DFT results

PET-MAD-S 1.6 (machine-learned potential) predicts that BaSb [No. 194] has a volume of 43.5 Å³/atom.
MS-PBEl predicts that Ge2H4O2SSe [No. 7] has a hole mass (harmonic mean over directions) of 1.202 m_e.
r2SCAN+rVV10+SOC gives HfWSe4 [No. 164] a formation energy of -0.86 eV/atom.
HSE06+D3 predicts that CO14 [R-3m] has an onset of strong absorption (10 per μm) of 6.761 eV, a reflectance at 589 nm of 4.257 %, a refractive index at 589 nm of 1.520, an extinction coefficient at 589 nm of 0.000, a refractive index at 193 nm of 1.776 and an extinction coefficient at 193 nm of 0.001.
DFT (PBEsol) predicts that MnFeCo2Ni [No. 42] has a lattice constant a of 2.793 Å, a lattice constant b of 3.885 Å, a lattice constant c of 19.59 Å, a density of 8.976 g/cm³, a mean distance to the nearest neighbour of 2.393 Å and a shortest distance from Co to its first shell of neighbours of 2.393 Å.
DFT (PBEsol) gives ordered AuAl0.5In0.5S2 [No. 17] an electron effective mass of 0.21 m_e.
SevenNet-l3i5 (machine-learned potential) gives Sc2Ti2CdSb [No. 107] a volume of 21.2 Å³/atom.
r2SCAN+rVV10 predicts that CaZr4N5 [No. 87] has a calculated band gap of 0.00 eV.